DFT results

- Si(100)-(2×1), with one OH and one H on each dimer, and every OH on the same side of the row, etch step (*Si)2(*SiH)Si(OH) + HF(g) + H2O(g) → (*Si)(*SiH)SiF(OH) + *SiH + H2O(g) (HF breaking the Si-Si back bond, with H2O as the proton's relay), 1.18 nm² cell: transition-state theory on HSE06-D3(BJ)//r2SCAN+rVV10 (remark: r2SCAN+rVV10 missed its lab check on barriers; a higher saddle may lie on the way) log10(k/s⁻¹) from the adsorbed state at 25 °C -19.2, log10(k/s⁻¹) from the adsorbed state at 250 °C -5.7, log10(k/s⁻¹) from the adsorbed state at 600 °C 1.5
- H-covered Si(001)-2×1, with one Ga atom just under the site, reaction H* + H* → H2(g) (recombinative desorption) at the two atoms of one dimer (Si-H and Si-H), 2.36 nm² cell: transition-state theory on RPBE//r2SCAN+rVV10 (remark: r2SCAN+rVV10 missed its lab check on barriers) log k (base 10, s⁻¹), 400 °C -1.8, log k (base 10, s⁻¹), 600 °C 1.6, log k (base 10, s⁻¹), 800 °C 3.8, log k (base 10, s⁻¹), 1000 °C 5.3
- otherwise clean Si(001)-2×1, with its top three layers of Ge, reaction Cl* + H* → HCl(g) (recombinative desorption) at neighbouring atoms of two dimers in one row (Ge-Cl and Ge-H), 2.36 nm² cell: transition-state theory on RPBE//r2SCAN+rVV10 (remark: r2SCAN+rVV10 missed its lab check on barriers; a state with two lone dangling bonds may have a lower, spin-polarized form; the products lie above the transition state) log k (base 10, s⁻¹), 400 °C 5.2, log k (base 10, s⁻¹), 600 °C 6.9, log k (base 10, s⁻¹), 800 °C 8.0, log k (base 10, s⁻¹), 1000 °C 8.8
- α-cristobalite SiO2(101) terminated by 4.9 non-geminal single silanol groups per nm², reaction O-H* + O-HfCl3* → (O)2HfCl2* + HCl (later ligand exchange; following O-H* + HfCl4 → O-HfCl3* + HCl; the grafted Hf is bonded to one O and one OH of the surface), 1.63 nm² cell: transition-state theory on ωB97M-V//r2SCAN+rVV10 (remark: r2SCAN+rVV10 missed its lab check on barriers) log k (base 10, s⁻¹), 100 °C 3.9, log k (base 10, s⁻¹), 200 °C 5.8, log k (base 10, s⁻¹), 300 °C 7.1, log k (base 10, s⁻¹), 400 °C 8.0